Simulation summary

| Compound | Space group | Theory | Maximum local moment m<sub>max</sub> [μ_B] | Magnetic polarization J [T] |
|---|---|---|---|---|
| Ca4FeO5 | C2/m | r2SCAN+U | 3.52 | 0.00 |